r²SCAN gives Na3YP6O18 (space group P312) a net magnetic moment μ of 0.00 μ_B/atom.
r²SCAN gives NaScTi2O6 (space group R-3, no. 148) a net magnetic moment μ of 0.00 μ_B/atom.